First-principles data

LiPdAl2 in Fm-3m, r2SCAN structure by r²SCAN with spin–orbit coupling → ballistic conductance per unit area across the (001) plane 0.660 ×10¹⁵ S/m², ballistic conductance per unit area across the (110) plane 0.675 ×10¹⁵ S/m², ballistic conductance per unit area across the (111) plane 0.718 ×10¹⁵ S/m²
AlPtCa in Pnma, after r2SCAN structural relaxation, unit cell with b < a < c by HSE06 → ballistic conductance per unit area across the (001) plane 0.288 ×10¹⁵ S/m², ballistic conductance per unit area across the (100) plane 0.423 ×10¹⁵ S/m², ballistic conductance per unit area across the (010) plane 0.610 ×10¹⁵ S/m², ballistic conductance per unit area across the (110) plane 0.590 ×10¹⁵ S/m², ballistic conductance per unit area across the (101) plane 0.374 ×10¹⁵ S/m², ballistic conductance per unit area across the (011) plane 0.553 ×10¹⁵ S/m²